Simulation summary

Y2Ir5B4 (Fmmm) by r2SCAN → net spin moment 0.00 Bohr magnetons per atom